added sulfur atom in amorphous Ti<sub>35</sub>Al<sub>15</sub>N<sub>50</sub>, in one cell, at the highest saddle of the easiest endless path, with nearby atoms Ti 2.33, Ti 2.41, Ti 2.43, Ti 2.60, N 2.61, N 2.66, Ti 2.96 Å away, without zero-point energy / r2SCAN (remark: not checked against measurements; a site's energy may be too low, if the glass itself settled; the glass itself settled at a saddle, which makes this unsure; a most stable site has a host atom moved to another place, and a lower one may have been missed; for H in metallic glasses such barriers are mostly above the measured ones; a learned potential made the glass) / E<sub>a</sub> for diffusion: 4.90 eV